According to r2SCAN molecular dynamics, one impact of a neutral 25 eV Ar atom on clean (100) surface of TiN (normal incidence, aimed 0.1 Å from the highest atom (N), path passing 0.10 Å from N at the top and 0.10 Å from Ti 2.2 Å below the top, slab at 0 K, depth below the host's highest atom (negative above)) (remark: one trajectory, not a mean) has a depth of the projectile (at 54.3 fs) of -0.94 Å, a depth of the projectile (at 70.4 fs) of -1.53 Å, a depth of the projectile (at 83.9 fs) of -2.10 Å, a depth of the projectile (at 97.6 fs) of -2.69 Å, a depth of the projectile (at 124 fs) of -3.84 Å and a depth of the projectile (at 138.6 fs) of -4.48 Å.
According to r2SCAN molecular dynamics, one impact of a neutral 25 eV Xe atom on chlorine-terminated silicon (100) in the 2×1 reconstruction (one Cl at each end of every dimer) (0° incidence, line of flight 1.91 Å from Si located 1.2 Å under the top and 0.14 Å from Si located 2.5 Å under the top, surface temperature 0 K, depths relative to the host's highest atom, below positive) (remark: one trajectory, not a mean) has a depth of the projectile (at 1.3 fs) of -5.06 Å, a depth of the projectile (at 11.6 fs) of -4.44 Å, a depth of the projectile (at 22.3 fs) of -3.79 Å, a depth of the projectile (at 33.2 fs) of -3.14 Å, a depth of the projectile (at 44.5 fs) of -2.49 Å and a depth of the projectile (at 56.1 fs) of -1.84 Å.